r²SCAN run on Al, migration of the Ge_Al–Vac_Al pair, path: the lowest for long-range travel (remark: the same calculation in PBEsol missed its lab check) finished: lowest principal value of the elastic dipole difference, saddle point minus orientation-averaged ground state (positive = expansive) = 0.6 eV, intermediate principal component of the activation elastic dipole, saddle point minus orientation-averaged ground state (positive if it expands the crystal) = 1.0 eV, max. principal value of the migration dipole tensor, transition state minus orientational average of the ground state (> 0 for expansion) = 5.1 eV
GGA-PBEsol run on Mo monomer on Cu(100) with a quarter of the first-layer atoms replaced by Ru (remark: the same calculation in r2SCAN+rVV10 missed its lab check on metal adatoms; the added element's arrangement is assumed; one such structure, met by chance) finished: E_ads relative to the isolated atom, incorporated or surface-restructured configuration = -6.109 eV
scalar-relativistic Hartree-Fock run on K + As system (two neutral atoms in free space), energies in the center-of-mass system, collision at zero impact parameter, lowest state found (remark: not checked against measurements) finished: closest-approach distance at 1000 eV = 0.528 Å, closest-approach distance at 3000 eV = 0.3561 Å
ωB97M-V/C-PCM//B3LYP-D4 run on solution-phase reaction Si(OH)(CH3)(SiH3)2 + H2O → Si(OH)2(CH3)(SiH3) + SiH4 (solvent: water), non-ionized species at 1 mol·L⁻¹ in pure water, solvent not modeled explicitly (remark: checked against only a few measurements) finished: Gibbs free energy change for the reaction at 25 °C = -121.1 kJ/mol
HSE run on m-HfO2, N atom occupying an O lattice site, Wyckoff position 4e, coordinated by 3 Hf and 1 O at 2.19 Å on average, Δμi = 0 for all elements (elemental references) (remark: not checked against measurements) finished: defect formation energy of the 0 charge state for EF at the valence band edge = 5.60 eV, defect formation energy of the -1 charge state for EF at the valence band edge = 7.75 eV
B2GP-PLYP-D3(BJ)//ωB97X-D3(BJ) run on gas-phase dissociative electron attachment e⁻ + Ir(Me-amd)(CO)2 → Ir(CO)2⁻ + Me-amd, Me-amd: N,N'-dimethylacetamidinato (remark: not checked against measurements) finished: thermodynamic energy threshold E_thr at 0 K = 2.30 eV
r2SCAN+rVV10 run on a-SiO2 (1.4 free OH nm⁻²), etch step (*O)3SiF + HF(g) + HF(g) → (*O)2SiF2 + *OH + HF(g) (HF breaking the Si-O back bond, with a second HF as the proton's relay), Si site with initial bond lengths Si-F 1.58 Å and Si-O 1.62, 1.64, 1.66 Å, breaking the 1.66 Å bond, 1.45 nm² cell (remark: a lower adsorbed state, with the proton already passed, may exist; one patch of a glass that a learned potential made; one site of one small amorphous model; the surface is metastable, as it has a lower form) finished: ZPE correction to the activation energy from the adsorbed state = -0.07 eV, zero-point contribution to the pre-reaction co-adsorption energy of the two molecules = 0.15 eV
HSE06 on r2SCAN geometries run on a-InGaZnO4 at a low density of 5.53 g/cm³, In atom (bonded to 6 O; 2.82 Å from the defect) at interstitial H (charge -1; as a hydroxyl; nearest metals Ga at 2.3 Å, Zn at 2.6 Å, In at 2.8 Å, In at 2.8 Å and Zn at 2.9 Å) (remark: such values missed their lab check, which had only other elements; a learned potential made the glass; it may ionize in a larger cell; metals trap two of the electrons, and in HSE06 such forms are almost never as stable as charge +1; includes a lasting rearrangement of the glass) finished: ¹¹⁵In quadrupolar coupling constant C_Q = -164 MHz